Calculated properties

With PET-OMAD-S (machine-learned potential), we obtain for a sheet of WSSe (-1.2% biaxial strain in its plane) a ΔE vs. the undeformed cell of 4.611 meV/atom and a mean normal membrane stress (tension positive) of -2.103 N/m.
Calculations on a sheet of ReMoS4 (+1.6% uniaxial strain in its plane, at right angles to a shortest lattice vector, other dimensions held) with PET-OMAD-S (machine-learned potential) yield a ΔE vs. the undeformed cell of 2.162 meV/atom and a uniaxial membrane stress (negative in compression) of 1.574 N/m.